Computed values

HfAg4Zn5 (110) surface [P4/mmm], 6.5 Å film | hybrid DFT (HSE06) (remark: doubtful: it includes the strain energy of another functional's geometry) | surface formation energy: 1.11 J/m2
Ca2Zr3O8 (100) surface [C2/m], 5.2 Å film | DFT (r2SCAN) | surface formation energy: 0.82 J/m2
Zr5NbC5 (100) surface [C2/m], 4.9 Å film | DFT (r2SCAN) | surface formation energy: 3.74 J/m2
D019 Ti3Sn [P63/mmc], (10-11) surface, 6.9 Å film | r2SCAN+SOC | surface formation energy: 1.98 J/m2
ZrGeO4 [I41/amd], (110) surface, 9.5 Å film | rigid-ion Morse (force field) | surface formation energy: 1.93 J/m2
AgTeF6 (001) surface [Fm-3m], 8.6 Å film | r2SCAN+SOC (remark: doubtful: it includes the strain energy of another functional's geometry) | surface formation energy: 0.15 J/m2
ordered IrIn0.2Al0.8 (101) surface [P4/mmm], 8.8 Å film | DFT (PBEsol) | surface formation energy: 2.73 J/m2
BaSr2RhO5 (100) surface [Immm], 5.7 Å film | DFT (PBEsol) | surface formation energy: 1.18 J/m2
ordered HgS0.4Te0.6 (100) surface [I-4m2], 4.4 Å film | rMS-RPBEl (remark: doubtful: it includes the strain energy of another functional's geometry) | surface formation energy: -0.01 J/m2
Nb2CuAl3 (10-10) surface [P6_3/mmc], 13.3 Å film | mBEEF (remark: doubtful: it includes the strain energy of another functional's geometry) | surface formation energy: 2.14 J/m2
Ta4MoC4 (100) surface [I4/m], 13.8 Å film | BEEF-vdW (remark: doubtful: it includes the strain energy of another functional's geometry) | surface formation energy: 2.71 J/m2
Ti3Co2Ga3 (10-10) surface [P-62m], 17.1 Å film | hybrid DFT (HSE06) (remark: doubtful: it includes the strain energy of another functional's geometry) | surface formation energy: 2.54 J/m2
Mo2IrNiGe2 [P-4m2], (001) surface, 12.6 Å film | r2SCAN+rVV10 | surface formation energy: 1.74 J/m2
Mg3TiRh4 (10-10) surface [R-3m], 6.3 Å film | DFT (PBEsol) | surface formation energy: 2.12 J/m2
Ag5Se (10-10) surface [P-62m], 4.4 Å film | HISS (remark: doubtful: it includes the strain energy of another functional's geometry) | surface formation energy: 0.84 J/m2
CaIrP [I41md], (100) surface, 8.3 Å film | hybrid DFT (HSE06) (remark: doubtful: it includes the strain energy of another functional's geometry) | surface formation energy: 1.12 J/m2
Ba2InO3F (100) surface [P4/nmm], 10.4 Å film | DFT (r2SCAN) | surface formation energy: 0.80 J/m2
tungsten dioxide (110) surface [Fm-3m], 13.8 Å film | vdW-DF3-opt2 (remark: doubtful: it includes the strain energy of another functional's geometry) | surface formation energy: 1.08 J/m2
Bi2Pd (110) surface [Fm-3m], 7.2 Å film | DFT (LDA) (remark: doubtful: it includes the strain energy of another functional's geometry) | surface formation energy: 0.76 J/m2
AgAl (100) surface [P4/nmm], 4.3 Å film | DFT (PBEsol) | surface formation energy: 1.19 J/m2
δ-Al3Ni2 (11-20) surface [P-3m1], 6.0 Å film | hybrid DFT (HSE06) (remark: doubtful: it includes the strain energy of another functional's geometry) | surface formation energy: 1.85 J/m2
Au5In2 [C2/c], (001) surface, 3.8 Å film | DFT (r2SCAN) (remark: doubtful: it includes the strain energy of another functional's geometry) | surface formation energy: 0.68 J/m2
FrKI2 [R-3m], (10-10) surface, 12.0 Å film | HISS (remark: doubtful: it includes the strain energy of another functional's geometry) | surface formation energy: 0.20 J/m2
ScPbIO6 (11-20) surface [P312], 5.4 Å film | DFT (r2SCAN) | surface formation energy: 1.07 J/m2